We ran r2SCAN+rVV10 on copper(I) azide in I4₁/amd (remark: has imaginary modes; without LO-TO splitting) and found that its highest zone-center phonon frequency is 2138 cm-1.

When LiCuO in I4/mmm is calculated with r2SCAN, the highest phonon frequency is 676 cm-1, the highest longitudinal phonon frequency at gamma is 654 cm-1, the mean phonon frequency is 344 cm-1, the Debye temperature of the mean phonon frequency is 660 K, the widest phonon gap is 29 cm-1 and the zero point energy is 64.0 meV/atom.

When electrons in SnGe3S4 in Pm is calculated with HSE06 + SOC, the Seebeck coefficient at 300 K (doping 1e+18 per cm³) is -511 μV/K, the Seebeck coefficient at 300 K (doping 1e+19 per cm³) is -317 μV/K, the Seebeck coefficient at 300 K (doping 1e+20 per cm³) is -143 μV/K and the Seebeck coefficient at 300 K (doping 1e+21 per cm³) is -42 μV/K.

We ran r2SCAN on normal spinel magnesium orthostannate and found that its strongest Raman line is 726 cm-1, its strongest Raman line percent of area is 68, its strongest Raman line efficiency is 350 ×10⁻⁹ per cm per sr, its total Raman efficiency is 520 ×10⁻⁹ per cm per sr and its mean electronic permittivity is 3.51.

We ran r2SCAN on TlNdMo2O8 in P4/nnc and found that its rms displacement along one axis at 298 K (Tl) is 0.169 Å, its rms displacement along one axis at 298 K (Nd) is 0.080 Å, its rms displacement along one axis at 298 K (Mo) is 0.084 Å and its rms displacement along one axis at 298 K (O) is 0.113 Å.

When Sr₃Si₂As₄ in C2/c is calculated with HSE06 + SOC, the undoped Seebeck coefficient (best conducting, 900 K) is -804 μV/K, the undoped Seebeck coefficient (second, 900 K) is -370 μV/K and the undoped Seebeck coefficient (third, 900 K) is 73 μV/K.

We ran r2SCAN+U+rVV10 and HSE06 on Ta₂VF₁₂ in P1̄ and found that its strongest infrared line is 561 cm-1, its strongest infrared line's intensity is 950 km/mol, its total infrared intensity is 4172 km/mol and its highest polar longitudinal frequency is 739 cm-1.

We ran r2SCAN on AgGaSeS in I2₁2₁2₁ (absolute temperature 300 K) and found that its lattice thermal conductivity within one 100 nm grain (a) is 0.56 W/(m K), its lattice thermal conductivity within one 100 nm grain (b) is 0.59 W/(m K) and its lattice thermal conductivity within one 100 nm grain (c) is 0.53 W/(m K).

When RbLiMoO4 in Cc is calculated with r2SCAN, the elastic constant (C44) is 14.9 GPa, the elastic constant (C55) is 16.4 GPa, the elastic constant (C66) is 12.3 GPa, the elastic constant (C15) is -4.5 GPa, the elastic constant (C25) is -1.0 GPa and the elastic constant (C35) is -4.8 GPa.

We ran r2SCAN + SOC on hole carriers in Ca₄SiN₄ in P2₁/c (remark: The holes are so heavy that they may hop rather than move in bands, which the calculation assumes) and found that its Seebeck coefficient at 900 K (doping 1e+18 per cm³) is 806 μV/K, its Seebeck coefficient at 900 K (doping 1e+19 per cm³) is 608 μV/K, its Seebeck coefficient at 900 K (doping 1e+20 per cm³) is 410 μV/K and its Seebeck coefficient at 900 K (doping 1e+21 per cm³) is 213 μV/K.

When LaBi₃S₆ in P2₁/m is calculated with r2SCAN + SOC (remark: The undoped crystal's own electrons and holes change the coefficient by 10 μV/K or more up to 10¹⁸ per cm³ at 900 K, and the second set's often at heavier doping and lower temperature too. Those values hang on the gap, and on giving electrons and holes the same relaxation time. r2SCAN usually makes a gap too narrow. HSE06 gives these bands a gap of 1.32 eV), the undoped conductivity over relaxation time (best conducting, 600 K) is 0.00041 ×10¹⁸ per Ω m s, the undoped conductivity over relaxation time (best conducting, 900 K) is 0.020 ×10¹⁸ per Ω m s, the undoped conductivity over relaxation time (second, 600 K) is 0.00040 ×10¹⁸ per Ω m s, the undoped conductivity over relaxation time (second, 900 K) is 0.015 ×10¹⁸ per Ω m s, the undoped conductivity over relaxation time (third, 600 K) is 0.00031 ×10¹⁸ per Ω m s and the undoped conductivity over relaxation time (third, 900 K) is 0.012 ×10¹⁸ per Ω m s.

When V5Se4 in C2/m is calculated with r2SCAN, the mean phonon frequency is 189 cm-1, the Debye temperature of the mean phonon frequency is 362 K, the widest phonon gap is 13 cm-1, the zero point energy is 35.1 meV/atom and the isochoric specific heat at 298 K is 0.365 J/(g K).